Simulation summary

[G0W0@r2SCAN] PtSiS in P21/c, monoclinic: excess of the least direct gap over the band gap by G0W0 from r2SCAN = 0.45 eV